Within HSE06, $\mathrm{Pd_{Zr}}$ in m-ZrO$_2$ (charge +1, spin 1/2, about C1 symmetry, nucleus: Zr with 7 O at 2.03 to 2.39 Å, 2.39 Å from the atom with the most spin) (remark: hardly checked against measurements for such a metal; a lower, rearranged state exists; the isotropic part is numerically unsure by about 3 MHz; the isotropic part lacks core polarization) is found to have an A(⁹¹Zr) principal value (smallest in magnitude) of 6.49 MHz, a ⁹¹Zr principal hyperfine coupling constant of intermediate magnitude of 7.03 MHz and a zirconium-91 principal hyperfine coupling (largest in magnitude) of 7.97 MHz.